Simulation summary

Task: estimate the r2SCAN + one-dimensional multiphonon theory with HSE06 coupling result for the Zn_Ga–V_N complex in wurtzite GaN in P63mc (M_tot = 1 μ_B at q = +1, M_tot = 0 μ_B at q = 0) (remark: one charge is never the lowest (negative U); other routes probably dominate; such values missed their lab check badly, and real capture can be far faster).
Answer: electron-capture cross section of the +1 charge state at 300 K, direct multiphonon process 2.8e-17 cm²

Task: estimate the HISS + one-dimensional multiphonon theory with HSE06 coupling result for the O_N–V_N complex in β-Si3N4 (on N bonded to 3 Si at 1.73 Å on average and N bonded to 3 Si at 1.74 Å on average, magnetization 0 μB per cell at charge +2 and 1 μB per cell at charge +1, not the lowest-energy form at charge +2) (remark: one charge is never the lowest (negative U); the pair isn't bound at some charges; other routes probably dominate; depends on where the coupling is taken; such values missed their lab check badly, and real capture can be far faster).
Answer: hole capture cross-section σ_p at 300 K via direct multiphonon emission, defect charge q = +1 before capture 7.4e-22 cm²

Q: What does r2SCAN + one-dimensional multiphonon theory with HSE06 coupling give for the P_Ge–P_Ge complex in diamond-cubic Ge in Fd-3m (M_tot = 1 μ_B at q = +1, M_tot = 0 μ_B at q = 0) (remark: the pair isn't bound at some charges; from an extrapolated curve; other routes probably dominate; such values missed their lab check badly, and real capture can be far faster)?
A: The electron-capture cross section of the +1 charge state at 300 K, direct multiphonon process is 3.3e-14 cm².

Q: What does r2SCAN + one-dimensional multiphonon theory with HSE06 coupling give for Ni_Zn in zinc blende ZnS (M_tot = 2 μ_B at q = 0, M_tot = 1 μ_B at q = -1) (remark: other routes probably dominate; such values missed their lab check badly, and real capture can be far faster)?
A: The electron-capture cross section of the 0 charge state at 300 K, direct multiphonon process is 4e-21 cm².

Q: What does DD-r2SCAN + one-dimensional multiphonon theory with HSE06 coupling give for the N_C–O_C complex in 4H-SiC (both defect sites at hexagonal (h) C positions, net magnetization 0 μB in charge state +3 and 1 μB in charge state +2) (remark: the pair isn't bound at some charges; one vibration describes it poorly; the repulsion is overstated; such values missed their lab check badly, and real capture can be far faster)?
A: The hole capture cross-section σ_p at 300 K via direct multiphonon emission, defect charge q = +2 before capture is 7.5e-22 cm².

Task: estimate the DD-r2SCAN + one-dimensional multiphonon theory with HSE06 coupling result for Ca_Sn in rutile SnO2 in P42/mnm (M_tot = 3 μ_B at q = +1, M_tot = 2 μ_B at q = 0) (remark: the spin is unsure; from an extrapolated curve; near or past the s-wave limit, so it only shows fast capture; such values missed their lab check badly, and real capture can be far faster).
Answer: hole capture cross-section σ_p at 300 K via direct multiphonon emission, defect charge q = 0 before capture 4.2e-14 cm²

Q: What does HSE06 + one-dimensional multiphonon theory give for the W_Hf–H_i complex in ordered Hf0.5Zr0.5O2 in Pc (overall spin moment 1 μB when the defect charge is +2, 2 μB when it is +1, metastable arrangement when it is +2) (remark: the pair isn't bound at some charges; other routes probably dominate; such values missed their lab check badly, and real capture can be far faster)?
A: The electron-capture cross section of the +2 charge state at 300 K, direct multiphonon process is 8.9e-22 cm², the electron-capture cross section of the +2 charge state at 150 K, direct multiphonon process is 4.8e-22 cm², the electron-capture cross section of the +2 charge state at 450 K, direct multiphonon process is 3.6e-21 cm², the electron trapping coefficient at 300 K via direct multiphonon emission, trap charge state +2 prior to capture is 7.7e-15 cm³/s and the activation energy of the electron capture cross-section near 300 K, charge state +2 is 0.06 eV.

Task: estimate the HSE06 + one-dimensional multiphonon theory result for interstitial H in wurtzite BeO in P63mc (net spin 1 μB at charge 0 and 0 μB at charge -1) (remark: one charge is never the lowest (negative U); such values missed their lab check badly, and real capture can be far faster).
Answer: electron-capture cross section of the 0 charge state at 300 K, direct multiphonon process 2.2e-18 cm², electron-capture cross section of the 0 charge state at 150 K, direct multiphonon process 2.5e-18 cm², electron-capture cross section of the 0 charge state at 450 K, direct multiphonon process 3.3e-18 cm², electron trapping coefficient at 300 K via direct multiphonon emission, trap charge state 0 prior to capture 3.4e-11 cm³/s and activation energy of the electron capture cross-section near 300 K, charge state 0 0.01 eV

Q: What does HISS + one-dimensional multiphonon theory with HSE06 coupling give for As_Ga in cubic GaP (M_tot = 0 μ_B at q = +2, M_tot = 1 μ_B at q = +1) (remark: the same atoms are lower as another defect; other routes probably dominate; depends on where the coupling is taken; such values missed their lab check badly, and real capture can be far faster)?
A: The hole capture cross-section σ_p at 300 K via direct multiphonon emission, defect charge q = +1 before capture is 1.3e-24 cm².

Task: estimate the HISS + one-dimensional multiphonon theory with HSE06 coupling result for interstitial W in α-Al2O3 in R-3c (net spin 1 μB at charge -1 and 0 μB at charge -2) (remark: one charge is never the lowest (negative U); such values missed their lab check badly, and real capture can be far faster).
Answer: electron-capture cross section of the -1 charge state at 300 K, direct multiphonon process 1.1e-18 cm²

Q: What does r2SCAN + one-dimensional multiphonon theory with HSE06 coupling give for the Mg_Zn–N_O complex in InGaZnO4 in P2/m (no cation disorder, O site with first shell of 2 Ga + 2 Zn at mean distance 2.03 Å, net spin moment 1 μB in charge state 0 and 0 μB in charge state -1) (remark: the pair isn't bound at some charges; from an extrapolated curve; other routes probably dominate; near or past the s-wave limit, so it only shows fast capture; depends on where the coupling is taken; such values missed their lab check badly, and real capture can be far faster)?
A: The hole capture cross-section σ_p at 300 K via direct multiphonon emission, defect charge q = -1 before capture is 5.1e-13 cm².

Task: estimate the HSE06 + one-dimensional multiphonon theory result for Se on O's site in monoclinic ZrO2 in P21/c (on the O site with 4 Zr neighbours at a mean 2.21 Å, net spin 1 μB at charge +5 and 0 μB at charge +4) (remark: it has rearranged away from the named sites; one charge is never the lowest (negative U); an unsure charge correction; the host also self-traps holes; the repulsion is overstated; such values missed their lab check badly, and real capture can be far faster).
Answer: hole capture cross-section σ_p at 300 K via direct multiphonon emission, defect charge q = +4 before capture 2.3e-24 cm², hole capture cross-section σ_p at 450 K via direct multiphonon emission, defect charge q = +4 before capture 5.7e-23 cm² and hole trapping coefficient at 300 K via direct multiphonon emission, trap charge state +4 prior to capture 1.5e-17 cm³/s

Task: estimate the HSE06 + one-dimensional multiphonon theory result for Sb_Zn in wurtzite ZnO (M_tot = 1 μ_B at q = +2, M_tot = 0 μ_B at q = +1) (remark: one charge is never the lowest (negative U); such values missed their lab check badly, and real capture can be far faster).
Answer: hole capture cross-section σ_p at 300 K via direct multiphonon emission, defect charge q = +1 before capture 3.4e-20 cm², hole capture cross-section σ_p at 150 K via direct multiphonon emission, defect charge q = +1 before capture 2.4e-21 cm², hole capture cross-section σ_p at 450 K via direct multiphonon emission, defect charge q = +1 before capture 1.3e-19 cm², hole trapping coefficient at 300 K via direct multiphonon emission, trap charge state +1 prior to capture 3.1e-13 cm³/s and local Arrhenius activation energy of the cross-section for capturing a hole at charge +1, near 300 K 0.09 eV

Task: estimate the HSE06 + one-dimensional multiphonon theory result for Sn on Ga's site next to a vacancy of As in zinc-blende GaAs in F-43m (net spin 0 μB at charge +2 and 1 μB at charge +1) (remark: one charge is never the lowest (negative U); the carrier changes its orbital on the way; such values missed their lab check badly, and real capture can be far faster).
Answer: hole capture cross-section σ_p at 300 K via direct multiphonon emission, defect charge q = +1 before capture 5.4e-19 cm², hole capture cross-section σ_p at 150 K via direct multiphonon emission, defect charge q = +1 before capture 7e-21 cm², hole capture cross-section σ_p at 450 K via direct multiphonon emission, defect charge q = +1 before capture 5.7e-18 cm², hole trapping coefficient at 300 K via direct multiphonon emission, trap charge state +1 prior to capture 8.3e-12 cm³/s and local Arrhenius activation energy of the cross-section for capturing a hole at charge +1, near 300 K 0.16 eV

Q: What does HISS + one-dimensional multiphonon theory with HSE06 coupling give for N on O's site next to a vacancy of O in beta-Ga2O3 in C2/m (on the O site with 4 Ga neighbours at a mean 2.01 Å and the O site with 3 Ga neighbours at a mean 1.87 Å, net spin 1 μB at charge 0 and 0 μB at charge -1, in a metastable form at charge 0) (remark: one charge is never the lowest (negative U); the host also self-traps holes; from an extrapolated curve; other routes probably dominate; such values missed their lab check badly, and real capture can be far faster)?
A: The hole capture cross-section σ_p at 300 K via direct multiphonon emission, defect charge q = -1 before capture is 1.3e-19 cm².

Q: What does HISS + one-dimensional multiphonon theory with HSE06 coupling give for Si on Hf's site next to a vacancy of O in monoclinic HfO2 in P21/c (on the O site with 3 Hf neighbours at a mean 2.08 Å, net spin 0 μB at charge +2 and 1 μB at charge +1) (remark: one charge is never the lowest (negative U); from an extrapolated curve; other routes probably dominate; such values missed their lab check badly, and real capture can be far faster)?
A: The electron-capture cross section of the +2 charge state at 300 K, direct multiphonon process is 2.5e-15 cm².

Task: estimate the r2SCAN + one-dimensional multiphonon theory with HSE06 coupling result for Re_In in cubic In2O3 (indium site having 6 oxygen neighbours, mean distance 2.19 Å, excess of spin-up over spin-down worth 0 μB at charge +4 and 1 μB at charge +3) (remark: from an extrapolated curve; other routes probably dominate; depends on where the coupling is taken; such values missed their lab check badly, and real capture can be far faster).
Answer: electron-capture cross section of the +4 charge state at 300 K, direct multiphonon process 5.7e-18 cm²

Task: estimate the HISS + one-dimensional multiphonon theory with HSE06 coupling result for the Mg_Si–V_O complex in alpha-quartz SiO2 in P3221 (overall spin moment 1 μB when the defect charge is -1, 0 μB when it is -2, metastable arrangement when it is -2) (remark: the repulsion is overstated; depends on where the coupling is taken; such values missed their lab check badly, and real capture can be far faster).
Answer: electron-capture cross section of the -1 charge state at 300 K, direct multiphonon process 3.1e-19 cm²

Q: What does HSE06 + one-dimensional multiphonon theory give for N_O in sinoite (Si2N2O) (M_tot = 1 μ_B at q = 0, M_tot = 0 μ_B at q = -1) (remark: from an extrapolated curve; other routes probably dominate; near or past the s-wave limit, so it only shows fast capture; such values missed their lab check badly, and real capture can be far faster)?
A: The hole capture cross-section σ_p at 300 K via direct multiphonon emission, defect charge q = -1 before capture is 6.1e-15 cm², the hole capture cross-section σ_p at 150 K via direct multiphonon emission, defect charge q = -1 before capture is 7.7e-15 cm², the hole capture cross-section σ_p at 450 K via direct multiphonon emission, defect charge q = -1 before capture is 7.7e-15 cm², the hole trapping coefficient at 300 K via direct multiphonon emission, trap charge state -1 prior to capture is 4.7e-08 cm³/s and the local Arrhenius activation energy of the cross-section for capturing a hole at charge -1, near 300 K is 0.01 eV.

Q: What does HISS + one-dimensional multiphonon theory with HSE06 coupling give for Pd_Al in wurtzite AlN in P63mc (M_tot = 2 μ_B at q = +1, M_tot = 3 μ_B at q = 0) (remark: such values missed their lab check badly, and real capture can be far faster)?
A: The hole capture cross-section σ_p at 300 K via direct multiphonon emission, defect charge q = 0 before capture is 5.5e-16 cm².

Q: What does HISS + one-dimensional multiphonon theory with HSE06 coupling give for O_Si in diamond cubic Si (M_tot = 0 μ_B at q = 0, M_tot = 1 μ_B at q = -1) (remark: it has rearranged away from the named sites; a lower electronic state was found; such values missed their lab check badly, and real capture can be far faster)?
A: The electron-capture cross section of the 0 charge state at 300 K, direct multiphonon process is 2.8e-15 cm².

Q: What does r2SCAN + one-dimensional multiphonon theory with HSE06 coupling give for B_N in cubic BN (M_tot = 1 μ_B at q = -1, M_tot = 0 μ_B at q = -2) (remark: the carrier changes its orbital on the way; from an extrapolated curve; other routes probably dominate; such values missed their lab check badly, and real capture can be far faster)?
A: The hole capture cross-section σ_p at 300 K via direct multiphonon emission, defect charge q = -2 before capture is 5.8e-21 cm².